DFT results

Formula  System  Method  Remark  Result
amorphous Si3N4 with 4.3 NH2 and 4.3 NH per nm²  HfCl4 adsorbed on a full inhibitor layer of butyltrihydroxysilane (bound by Si(nBu)(OH)3 + NH2* → SiC4H11O3* + NH3; 3.4 per nm²), less one molecule per cell,, 1.16 nm² cell  transition-state theory on HSE06-D3(BJ)//r²SCAN+rVV10  not checked against measurements; one patch of a glass that a learned potential made; the reference layer relaxed to a lower form; the slab has a lower form; with estimated vibrations  Arrhenius parameter Ea of molecular desorption at 250 °C 1.89 eV; log10 of the molecular desorption rate constant in s⁻¹ at 150 °C -3.7; log10 of the molecular desorption rate constant in s⁻¹ at 250 °C 0.6; log10 of the molecular desorption rate constant in s⁻¹ at 350 °C 3.5
Mo(110) with a terrace F coverage of 0.9 nm⁻²  etch step *MoOF + *F → MoOF2(g) (the Mo is an adatom, and takes F from the terrace), in-plane supercell area: 1.12 nm2  transition-state theory on r²SCAN+rVV10  not checked against measurements; the products lie above the transition state  log10(k/s⁻¹) for barrier crossing at 25 °C -1.9; log10(k/s⁻¹) for barrier crossing at 250 °C 4.5; log10(k/s⁻¹) for barrier crossing at 600 °C 8.0
amorphous In-Zn oxide (In:Zn = 1:5)  O atom (bonded to 1 In and 3 Zn; 3.16 Å from the defect) at interstitial H (charge +1; as a hydroxyl; nearest metals Zn at 2.5 Å, Zn at 2.5 Å, Zn at 2.5 Å, Zn at 2.6 Å and Zn at 2.7 Å)  LAK on r²SCAN geometries  such values missed their lab check; a learned potential made the glass  ¹⁷O quadrupole coupling C_Q (eQV_zz/h) -1.87 MHz
PSG with a cation fraction P/(P + Si) of 1/9 (model Si32P4O74)  one Ar atom, lowest-energy solute site in one amorphous cell, centred 3.02 Å from the nearest atom of the solute-free host, minimum solute–host separation r(Ar–O) = 3.16 Å  rev-vdW-DF2 on r²SCAN+rVV10 geometries  not checked against measurements; the glass is a bond-switching model  insertion energy (from the gas phase, negative when bound) -0.21 eV
a-In–Ga–Zn–O with cation ratio In:Ga:Zn = 10:1:1  O atom (bonded to 3 In; 3.36 Å from the defect) at an O vacancy (charge +2; the missing O was bonded to 2 In and 1 Zn; nearest metals In at 2.1 Å, Zn at 2.2 Å, In at 2.6 Å, In at 3.3 Å and In at 3.4 Å)  r2SCAN  not checked against measurements; a learned potential made the glass; without the cell's charged background, about 0.2 eV higher per unit of positive charge; with the core hole its sign may differ  O 1s binding energy shift without final-state effects, relative to the O average in the defect-free film -0.43 eV; initial-state contribution to the O 1s binding energy shift, referenced to the same atom with no defect present 0.31 eV
amorphous HfO2 with 6.7×10¹⁴ F atoms/cm²  ligand transfer F* + SiCl4 → Cl* + SiFCl3, which hands Cl to a top Hf atom (originally bonded to 5 F and 1 O), in-plane supercell area: 1.19 nm2  transition-state theory on HSE06-D3(BJ)//r²SCAN+rVV10  r2SCAN+rVV10 missed its lab check on barriers; one patch of a glass that a learned potential made; the surface is metastable, as it has a lower form  log10 r (r in s⁻¹ per free site) from the gas phase at 1 Torr, 150 °C -1.8; log10 r (r in s⁻¹ per free site) from the gas phase at 1 Torr, 250 °C -1.4; log10 r (r in s⁻¹ per free site) from the gas phase at 1 Torr, 350 °C -1.0; log10(k/s⁻¹) from the adsorbed state at 150 °C 1.3; log10(k/s⁻¹) from the adsorbed state at 250 °C 3.3; log10(k/s⁻¹) from the adsorbed state at 350 °C 4.6
electron-induced dipolar dissociation of gaseous MoOFCl into Cl⁻ and MoOF⁺  -  r²SCAN-D4//ωB97X-D3(BJ)  not checked against measurements  thermochemical onset at 0 K 9.44 eV
orthorhombic (Pca2_1) Hf0.5Zr0.5O2(111) ferroelectric capacitor with Ru(0001) electrodes at zero bias  6 cation planes thick, ordered alloy, hcp Ru strained to fit the film, abrupt single-domain model, polarization counted from cubic fluorite, with 1 O added for each outermost cation at its top interface, polarized toward the top interface  LDA on r²SCAN+rVV10 geometries  not checked against measurements; includes any change in the interface's reconstruction  oxidation energy of the stoichiometric interface (relative to O2 at 0 K, uncorrected) -2.94 eV per O added
gaseous BrF5  name: bromine pentafluoride  binary-encounter-Bethe (BEB) theory on Hartree-Fock orbitals with an ωB97M-V threshold  not checked against measurements  total EI cross section (200 eV) 7.00 Å²; total EI cross section (500 eV) 4.74 Å²; total EI cross section (1000 eV) 3.05 Å²
alpha-quartz SiO2  silicon–oxygen divacancy, charge -1, spin 1/2, about C1 symmetry, nucleus: Si with 4 O at 1.60 to 1.65 Å, 3.74 Å from the atom with the most spin  HSE06  the isotropic part lacks core polarization  eigenvalue of A(²⁹Si) closest to zero 3.22 MHz; median-magnitude eigenvalue of A(²⁹Si) 12.9 MHz; largest-magnitude principal component of A(²⁹Si) 13.3 MHz
dissociation of adsorbed CH3C(CH2)OH into adsorbed CH2C(CH2)OH and H on Ni(111)  -  optB88-vdW//rev-vdW-DF2  not checked against measurements  ΔrE for separately adsorbed species -0.08 eV
Si–Si bond scission by HF2⁻ in water for the silicon model cluster Si(OH)F2–SiH3  3 extra explicit H2O, [etchant] = 1 M, associative pathway  ωB97M-V/C-PCM//B3LYP-D4  this method missed its lab check  Gibbs free energy of intermediate 3 (bond cleaved, new group on the central atom) relative to the separated reactants at 25 °C 31.1 kJ mol⁻¹; Gibbs energy of the fourth intermediate relative to the separated reactants (with the bond broken and a new group on the center, 25 °C) 36.2 kJ/mol; ΔGPC relative to isolated reactants (T = 25 °C) -136.3 kJ mol⁻¹
R3m InGaZnO4 with 11.1% of the In atoms replaced by Nb (1.4×10²¹ cm⁻³)  gallium and zinc occupying different crystal layers, neutral dopant superlattice, r2SCAN cell parameters of the undoped host, site symmetry m (Cs), SOC excluded  TASK on r²SCAN geometries  not checked against measurements; another form is close in energy, and other methods may prefer it; one dopant per cell can't show mixed charge states; dopant states pin the Fermi level, so the carrier count is an estimate  no. of mobile electrons per dopant atom 0.61
isolated system of one neutral beryllium atom and one neutral titanium atom  ΔE = E_pair − ΣE_atom, lowest electronic state identified  scalar-relativistic ωB97M-V  not checked against measurements  pair interaction energy at an interatomic distance of 0.7 Å 89.62 eV; pair interaction energy at an interatomic distance of 0.8 Å 53.91 eV; pair interaction energy at an interatomic distance of 0.9 Å 32.27 eV; pair interaction energy at an interatomic distance of 1 Å 19.62 eV; pair interaction energy at an interatomic distance of 1.1 Å 12.39 eV; pair interaction energy at an interatomic distance of 1.2 Å 8.283 eV
monoclinic ZrO2  interstitial indium (In(i)) diffusion, path: the lowest for long-range travel within one plane, charge +3  r2SCAN  a rival form or path lies close; not checked against measurements  migration barrier at a hydrostatic volumetric strain of -1.5% 2.353 eV; migration barrier at a hydrostatic volumetric strain of +1.5% 1.989 eV; migration barrier Em (ε_biaxial = -2%, (001) plane) 2.225 eV; migration barrier Em (ε_biaxial = +2%, (001) plane) 2.042 eV; Em under [100] uniaxial stress at -1% strain 2.239 eV; Em under [100] uniaxial stress at +1% strain 2.121 eV
wz-AlN with a cation-site Lu concentration of 33.3%  (0001) film, in-plane biaxial strain -3%, a single quasi-random Al32Lu16N48 configuration  r²SCAN+rVV10  this method missed its lab check  optical dielectric constant normal to the c-axis 5.05; electronic dielectric constant along [0001] 5.17